DFT results

[DFT-r2SCAN] diffusion of the Si self-interstitial along the (114)[1-10] symmetric tilt grain boundary in C11b WSi2 (remark: not checked against measurements): point-defect segregation energy from bulk WSi2 (negative if exothermic) = -3.61 eV